Compound & Symmetry & Case & Method & Calculated lowest direct bandgap [eV] \\
\hline
trigonal CdZrN2 & P3m1 & keeping the ZnZrN2 lattice & rSCAN & 2.306 \\